DFT results

At the r2SCAN+rVV10 level, a sheet of PtSnMoS6 (P312) (3 layers) shows a calculated smallest direct gap of 0.246 eV.